| compound | symmetry | case | functional | remark | result |
|---|---|---|---|---|---|
| Zr5Te6 | P-3m1 | Te migration by the vacancy mechanism, path: the easiest that leads in all three directions | r2SCAN+rVV10 on a learned potential's paths | - | migration barrier in all three directions 2.49 eV |
| Bi4Ti3O12 | Pc | hydrogen interstitial, in the growth regime where the defect forms most readily | r2SCAN with HSE06 band edges | further charges may be stable | formation energy with Fermi level in mid gap 0.43 eV |